DFT results

BEEF-vdW predicts that MnCu4S5 (space group I-4) (+2% biaxial strain in the (001) plane, other dimensions held) has an electronic DOS in a window of about ±0.2 eV centered on the Fermi energy of 0.544 states/eV per atom, an electron spin polarization in an energy window around E<sub>F</sub> of 28.64 % and a maximum site-projected spin moment of 2.020 μ_B.